DFT results

DFT (PBEsol) gives orthorhombic AgPtCuAl (Pmmm, No. 47) (remark: doubtful: the cell and its end members may not have kept one structure) a mixing energy relative to Pt2CuAl and Ag2CuAl in the P4/mmm structure of 12.43 meV per atom.